First-principles data

Q: What does GGA-PBE give for Nb$_2$ZrO$_6$ in Immm, No. 71 ((001)-plane biaxial strain: -1.5%)?
A: The electronic density of states near the Fermi level (within about 0.2 eV) is 0.992 states/eV per atom and the mean in-plane stress (negative in compression) is -5.786 GPa.

Q: What does PW91 give for a two-dimensional crystal of ordered TiTe$_{1.5}$S$_{0.5}$?
A: The electronic density of states near the Fermi level (within about 0.2 eV) is 0.390 states/eV per atom.

Task: estimate the LDA (VWN) result for EuTiO3 in Pm-3m (remark: doubtful).
Answer: electronic density of states near the Fermi level (within about 0.2 eV) 0.794 states/eV per atom and spin polarization near the Fermi level 73.80 %

Task: estimate the r²SCAN result for CoPtNi2Si4 in Pm (+2% uniaxial strain along [001]).
Answer: electronic density of states near the Fermi level (within about 0.2 eV) 0.266 states/eV per atom, E(ε) − E(0) 3.238 meV per atom and σ$_{uniaxial}$ (tensile > 0) 4.042 GPa

Task: estimate the r²SCAN result for ordered Zr$_{0.5}$Ti$_{0.5}$Ni in Pm, No. 6.
Answer: electronic density of states near the Fermi level (within about 0.2 eV) 0.611 states/eV per atom and mean Fermi speed 2.718 10⁵ m/s

Q: What does GGA-PBEsol give for rock-salt AlAs in Fm-3m?
A: The electronic density of states near the Fermi level (within about 0.2 eV) is 0.421 states/eV per atom and the mean Fermi speed is 7.464 10⁵ m/s.

Q: What does GGA-PBE give for LaIrGe$_3$ in I4mm, No. 107 (at a pressure of 2 GPa)?
A: The electronic density of states near the Fermi level (within about 0.2 eV) is 0.314 states/eV per atom.

Task: estimate the GGA-PBEsol result for LaYTi2O6 in P4/mmm.
Answer: electronic density of states near the Fermi level (within about 0.2 eV) 0.404 states/eV per atom